First-principles data

According to PBEsol+DMFT at 600 K with a fixed double counting, paramagnetic, cobalt palladium silicide (CoPd<sub>17</sub>Si<sub>9</sub>) in Amm2 (double counting: fixed, bands: pbesol, kelvin: 600) has a DMFT bandgap E<sub>g</sub> in the PM phase of 0.0 eV, a largest screened local moment along one axis from paramagnetic DMFT of 1.66 μ_B and a maximum DMFT instantaneous local moment √⟨m_z²⟩ of 1.89 μ_B.
According to r2SCAN+rVV10, Cr6Se2S7 in Pca21 has a ρ<sub>calc</sub> of 4.47 g/cm3, a ΔE vs. competing phases of 40 meV/atom and an energy of cohesion of 4.26 eV per atom.